- clean GaN(10-10), ordered monolayer of the carboxylic acid C7H5F9O2 (R-COOH → RCOO* + H*, R = 1H,1H,2H,2H-perfluorohexyl, H* on a surface anion), 3.04 × 10¹⁴ molecules/cm², 1 per cell: rev-vdW-DF2 (remark: this kind of calculation missed its lab check; such tilts were far too large) cant angle of the chains from the surface normal 49 deg
- pristine α-Al2O3(1-102), ordered monolayer of the carboxylic acid C13H26O2 (R-COOH → RCOO* + H*, R = dodecyl, H* on a surface anion), 4.11 × 10¹⁴ molecules/cm², 1 per cell: BEEF-vdW on rev-vdW-DF2 geometries (remark: not checked against measurements) average reaction energy per adsorbate (uncoated surface and gas as reference, negative = favourable) -3.35 eV
- free-standing (001) slab of monoclinic (P21/c) Hf0.5Zr0.5O2 with 6 cation layers, alternate Hf and Zr planes, 2×1 cell, no passivation, 1 Zn for Hf and 1 V_O per 53 Å² of cell area, dopants in the innermost layers: r2SCAN+rVV10 (remark: not checked against measurements) solution energy for uptake of wurtzite ZnO and release of monoclinic HfO2 1.495 eV per Zn
- aqueous Ge–Ge bond scission in the Ge model cluster Ge(GeH3)(OH)2–GeH3 by HF, 1 further explicit water, etchant at 1 mol/L, an alternative to the lowest path found, direct path with no adduct: r2SCAN-D4/SMD//B3LYP-D4 (remark: this method missed its lab check; ωB97M-V's barriers for Ge and SiGe are far above those from measured etch rates) free energy of activation ΔG_act (25 °C, max. rise from reactants or any prior minimum) 171.2 kJ mol⁻¹
- amorphous Ga-Zn oxide (Ga:Zn = 1:2), O atom (bonded to 2 Ga and 1 Zn at 1.85 to 2.02 Å), defect-free, quenched sample 6: r2SCAN (remark: such values missed their lab check; a learned potential made the glass) nuclear quadrupole coupling constant C_Q of ¹⁷O 5.09 MHz, asymmetry parameter η of the electric field gradient tensor 0.23
- Ge(111) surface with each topmost Ge atom bonded to one H atom, etch step (*Ge)GeF3 → *GeF + GeF2(g) (GeF2 leaving), 1.25 nm² supercell: HSE06-D3(BJ)//r2SCAN+rVV10 (remark: r2SCAN+rVV10 missed its lab check on barriers) reaction barrier 1.25 eV, effective activation energy E_a,eff (largest rise from any state to any subsequent state, desorption included) 1.28 eV
- bare (111)-oriented Ir, band of the skeletal bend at C bonded to Co, Ir and O (mixed with the Ir-C stretch of C bonded to Co, Ir and O; skeletal bend at Co bonded to six C and three Ir; the highest in wavenumber of 3 such; one mode per cell) at the reacting site after the step CoCp(CO)2 → Co(C5H5)(CO)* + CO*, 1.0 nm² supercell: rev-vdW-DF2 (remark: such values missed their lab check in r2SCAN+rVV10; the product may have lower forms) vibrational frequency in the harmonic approximation 509 cm^-1
- 2H-AlN, Mg_Al–Ca_Al complex, charge 0, spin 1, about Cs symmetry, nucleus: Ca with 4 N at 2.18 to 2.25 Å, part of the defect, 2.22 Å from the atom with the most spin: PBEsol on HSE06 geometries (remark: the ground state is unsure) quadrupole coupling constant e²qQ/h of ⁴³Ca 3.29 MHz, spin density integrated over the atom's Voronoi cell 0.090 electrons
- amorphous gallium-zinc oxide (5:1 Ga:Zn), O atom (bonded to 3 Ga at 1.88 to 1.94 Å), quenched structure 3, no defects: HSE06 on r2SCAN geometries (remark: such values missed their lab check; a learned potential made the glass) nuclear quadrupole coupling constant C_Q of ¹⁷O 5.70 MHz
- Si(OH)3-OH + H2O (NH3-assisted) in water, Si-O bond cleavage, plus 3 explicit H2O, etchant conc. 1 M, proceeding associatively: PBE0-D3(BJ)/SMD//B3LYP-D4 (remark: this method missed its lab check) G_rel of the reactant complex (RC) at 25 °C, with the infinitely separated reactants set to zero 12.7 kJ mol⁻¹, Gibbs free energy of the first transition state (Si-O bond formation) relative to the separated reactants at 25 °C 61.5 kJ mol⁻¹, Gibbs free energy at 25 °C of adduct intermediate Int1 referenced to the infinitely separated reactants 52.4 kJ mol⁻¹, second-intermediate free energy referenced to the free reactants (adduct, 25 °C) 43.4 kJ mol⁻¹, relative Gibbs energy of intermediate 3 (adduct, 25 °C, separated reactants = 0) 52.6 kJ mol⁻¹, ΔG‡ of TS4 (Si–O bond scission) measured from the separated reactants at 25 °C 64.4 kJ mol⁻¹
- the reaction NiI* → Ni* + I* on Al-terminated Ni2Al3(10-11): harmonic transition-state theory on r2SCAN+rVV10//rev-vdW-DF2 (remark: the same calculation in rev-vdW-DF2 missed its lab check on barriers) lg(k_fwd/s⁻¹) at 200 °C 6.4, lg(k_fwd/s⁻¹) at 300 °C 7.4, lg(k_fwd/s⁻¹) at 400 °C 8.2, base-10 logarithm of the per-site reverse rate constant in s⁻¹ at 300 °C and unit coverages 10.9
- rutile TiO2, Rh_Ti defect, charge 0, spin 1/2, about C2h symmetry, nucleus: Rh with 6 O at 1.95 to 2.00 Å, part of the defect and with the most spin: HSE06 spin density integrated over the atom's Voronoi cell 0.670 electrons, local s-channel spin population (PAW-sphere projection) 0.003 electrons, p-orbital spin population in the atom's PAW sphere 0.001 electrons, integrated d spin density inside the atomic PAW sphere 0.661 electrons
- α-cristobalite SiO2(101) with 4.9 single silanols per nm², reaction O-Co(C5H5)* + N2H4 → O-Co(NHNH2)* + CpH (co-reactant's ligand exchange; following O-H* + CoCp2 → O-Co(C5H5)* + CpH; the grafted Co is bonded to one O and one OH of the surface), 1.63 nm² cell: r2SCAN+rVV10 (remark: not checked against measurements; its electronic state is in doubt; other bonds change too; the reference surface isn't in its lowest form) net reaction energy including product desorption, from separated reactants to separated products 0.25 eV, desorption energy of the gaseous product 1.01 eV
- a-InGaZnO (In:Ga:Zn = 1:3:2), O atom (bonded to 1 Ga and 3 Zn; 2.84 Å from the defect) at an O vacancy holding one H (charge +1; as H on metal; the missing O was bonded to 2 Ga and 2 Zn; nearest metals Zn at 1.7 Å, Ga at 1.9 Å, Ga at 2.3 Å, Zn at 2.4 Å and Ga at 3.4 Å): LAK on r2SCAN geometries (remark: such values missed their lab check; a learned potential made the glass) nuclear quadrupole coupling constant C_Q of ¹⁷O 3.09 MHz
- cubic ordered Ga0.75Al0.25P (space group P-43m), Si_Al defect, alloy with an ordered atomic arrangement: r2SCAN QTAIM charge of the Si atom with the defect in the +1 charge state 2.03 e
- amorphous Al2SiO5 with one added Mo atom, lowest-energy site per supercell, averaged over supercells: DD-PBE0 on r2SCAN geometries (remark: not checked against measurements; a learned potential made the glass) (+3/+2) thermodynamic transition level above the valence band edge 3.31 eV
- β-Ga2O3, V_Ga–S_O complex, charge 0, spin 1/2, on the Ga site with 4 O at a mean 1.84 Å and the O site with 3 Ga at a mean 1.87 Å, about C1 symmetry, nucleus: Ga with 6 O at 1.92 to 2.13 Å, 3.63 Å from the atom with the most spin: HSE06 (remark: a lower, rearranged state exists; the isotropic part lacks core polarization) principal value of A(⁶⁹Ga) closest to zero -18.8 MHz, ⁶⁹Ga principal hyperfine coupling constant (second largest in magnitude) -21.1 MHz, ⁶⁹Ga principal hyperfine coupling constant (largest in magnitude) -21.8 MHz
- polar orthorhombic (Pca21) ZrO2 with C on 1.56% of the anion sites and compensating vacancies on 1.56% of the O sites, supercell of Zr32CO62, σ_ij = 0 for all components: LDA (remark: not checked against measurements) a-axis length 5.188 Å, b 5.037 Å, c-axis lattice parameter 5.054 Å
- SiH3CH3 adsorbed on Si-terminated MnP-type RhSi(011) (axes b < a < c) precovered with 8.8 Cl per nm², 1.58 nm² cell: RPBE//rev-vdW-DF2 (remark: the same calculation in rev-vdW-DF2 missed its lab check on clean surfaces; a pose with a barely broken bond is lower; an adsorbed state may be short-lived; it binds differently on the clean surface) coverage-induced change in adsorption energy from the clean surface (positive if weaker) -0.03 eV
- a regular Si-Si bond near the interface of SiO2 on Si0.75Ge0.25(001) strained to Si, 1.6 Å into the Si0.75Ge0.25 from interface 1, total charge 0, reaction: Si-Si + H2S → Si-SH + H-Si: r2SCAN+rVV10 + transition-state theory with a kT/h prefactor (remark: one path at one site in one model; an end point may not be fully relaxed; more than one step, with one saddle converged; the reactants have a lower arrangement; not checked against measurements) order of magnitude, log10(k/s⁻¹), of the forward rate with zero-point vibrational energy correction at 125 °C -12.4, order of magnitude, log10(k/s⁻¹), of the forward rate with zero-point vibrational energy correction at 400 °C -1.8
- rock-salt MgO, As_i defect, charge state -1, free-carrier scattering neglected: PBEsol (partly with r2SCAN force constants) + T-matrix and Boltzmann transport (remark: the same calculation in r2SCAN missed its lab check on dopants that give free carriers; the defect's scattering is probably a little low) phonon thermal conductivity at room temperature and a defect density of 1 × 10¹⁷ cm⁻³ 54.2 W/(m K), lattice thermal conductivity κ_L (300 K, 1e18 defects/cm³) 53.5 W/(m K), κ_ph (T = 300 K, n_def = 1 × 10¹⁹ cm⁻³) 48.2 W/(m K), lattice thermal conductivity at room temperature for a defect concentration of 1 × 10²⁰ cm⁻³ 28.5 W/(m K), lattice part of the thermal conductivity at room temperature with 1 × 10²¹ defects per cm³ 9.37 W/(m K)
- the aqueous reaction H2O2 + Si(OH)3(OSiH3) → H2O + Si(OH)2(OOH)(OSiH3), undissociated molecules at 1 mol/L in pure water, no explicit solvent: r2SCAN-D4/SMD//B3LYP-D4 (remark: checked against only a few measurements) free energy of reaction ΔG_r (T = 25 °C) 22.8 kJ mol⁻¹
- hydroxylated monoclinic ZrO2(-111) surface (4.5 bridging OH/nm²), surface Zr atom (bonded to 6 O, and to N of the adsorbate; 1.5 Å below the adsorbate-free surface's top heavy atom) beside intact adsorbed SiH(NMe2)3, adsorption density 0.75 nm⁻²: r2SCAN ΔSCF on r2SCAN+rVV10 geometries (remark: its lab check passed, but had no case like this; its calibration, in a metal, may not carry over; a bond of the surface opens; less sure for a transition metal in a compound) binding energy E_b of the zirconium 3d5/2 level with respect to the vacuum level of the surface without adsorbates (calibrated to one measured line) 185.92 eV
- p(2×2)-O on Ru(0001) at a quarter monolayer in hcp hollows, band of the symmetric Ru-N stretch of N bonded to two C and two Ru (mixed with the motion of the slab's own bonds; skeletal bend at N bonded to two C and two Ru; one mode per cell) at the reacting site after the step Ti(NMe2)4 → Ti(NMe2)3* + NMe2*, 1.0 nm² supercell: rev-vdW-DF2 (remark: the product may have lower forms) mean bond length ⟨r⟩ of the stretching bonds 2.125 Å
- (0001) surface of β-Si3N4 with 6.0 NH2 nm⁻² and 6.0 NH nm⁻², etch step (*N)2(*NH)SiF + HF(g) + NH3(g) → (*N)(*NH)SiF2 + *NH + NH3(g) (HF breaking the Si-N back bond (to *N), with NH3 as the proton's relay), surface unit cell of 1.50 nm²: r2SCAN+rVV10 (remark: the saddle covers only a later part of the step) ZPE correction to E_a (from the adsorbed state) 0.02 eV, ΔZPE of the transition state relative to the separated reactants 0.18 eV
- amorphous indium-gallium oxide (2:1 In:Ga), In atom (bonded to 6 O at 2.04 to 2.47 Å), quenched structure 6, no defects: HSE06 on r2SCAN geometries (remark: such values missed their lab check, which had only other elements; a learned potential made the glass) ¹¹⁵In C_Q 434 MHz
- single Pt adatom at an A step (with a square microfacet) of Ag(111): PBEsol (remark: the same calculation in r2SCAN+rVV10 missed its lab check on metal adatoms; the adatom is metastable, as it's lower once it enters or rearranges the surface) E_ads(step foot) relative to the gas-phase atom (negative = exothermic) -5.355 eV
- bare (111)-oriented Rh, band of the umbrella of CH3 bonded to Al and Rh (one mode per cell) at the reacting site before the step Cl* + AlMe2* → AlMe2Cl (earlier: AlMe2Cl monomer dissociates at its bond to Cl), 1.0 nm² supercell: rev-vdW-DF2 (remark: such values missed their lab check in r2SCAN+rVV10) vibrational frequency in the harmonic approximation 1168 cm^-1
- thermal ALD of platinum films on Pt(111) from Pt(CH2CHCH2)2, with CH3CH(CH3)OH as the second reactant, doses: 10 Pa for 2 s then 100 Pa for 10 s, with 5 s purges: a mean-field microkinetic model on rev-vdW-DF2 (worse than guessing on published processes) (remark: this model missed its lab check; the precursor already loosens a ligand as it lands; the model has no sink for the precursor's carbon, so any that stays limits growth; unlimited, CVD-like growth from an endless supply of gas, with solid C favoured) net Pt growth per cycle at 100 °C 63 atoms/nm², net Pt growth per cycle at 200 °C 14000 atoms/nm², net Pt growth per cycle at 400 °C 19 atoms/nm²
- hydrolysis of the W–O bond in the WO3 cluster model WO2(OH)-OWO2OH by H2O in aqueous solution, no added explicit water, 1 mol L⁻¹ etchant, hydrolytic cleavage path: r2SCAN-D4/SMD//B3LYP-D4 (remark: this method missed its lab check; the metal has fewer neighbors than in many solids, so may react far more easily than its film; the metal may hold too few waters; ωB97M-V's barriers on metals are below measured ones; forms with a further bridge, which can be much lower, were left out) free energy of activation ΔG_act (25 °C, max. rise from reactants or any prior minimum) 23.9 kJ mol⁻¹, log10 of the pseudo-first-order Eyring rate constant per bond in s⁻¹ at 25 °C in pure water 8.6
- Ta(110) (clean surface), ordered monolayer of the carboxylic acid C5H10O2 (R-COOH → RCOO* + ½ H2, R = butyl), 5.21 × 10¹⁴ molecules/cm², 2 per cell: rev-vdW-DF2 (remark: this kind of calculation missed its lab check; such tilts were far too large; a carboxylate has bent over, and binds through its carbon too) average tail tilt angle from the surface normal 13 deg
- polar orthorhombic Pca21 phase of ZrO2 in which aluminum replaces 12.5% of the cations, filling consecutive cation planes normal to c one at a time, and 3.12% of the oxygen atoms are removed for charge balance, Zr28Al4O62 cell at zero stress, most favorable ferroelectric switching path found without constraints in 32 formula units: PBEsol (remark: not checked against measurements; the polar phase is strongly distorted) polarization reversal barrier 55.4 meV per formula unit